Computed values

Ta (Im$\bar{3}$m, cubic), kink in the step along [001] on the (110) surface, non-reconstructed (10 5 $\bar{1}$) vicinal slab, 8.2 Å kink separation, 7.0 Å terrace width, mean for 10-coordinate tantalum atoms counting bonds up to 3.41 Å by GGA-PBEsol -> displacement u$_{⊥}$ from the bulk lattice site (normal to the vicinal plane, positive outwards) -0.03 Å, average relative bond-length change Δd/d$_{bulk}$ -1.1 %, occupied d-band center relative to the Fermi level -1.62 eV
Pt (Fm$\bar{3}$m, cubic), step along [011] on the (100) surface, Pt atom coordinated by 10 atoms within 3.32 Å, non-reconstructed (11 $\bar{1}$ 1) vicinal with single-height steps separating terraces of width 15.2 Å by GGA-PBEsol -> displacement u$_{⊥}$ from the bulk lattice site (normal to the vicinal plane, positive outwards) 0.19 Å, average relative bond-length change Δd/d$_{bulk}$ 0.7 %, occupied d-band center relative to the Fermi level -2.86 eV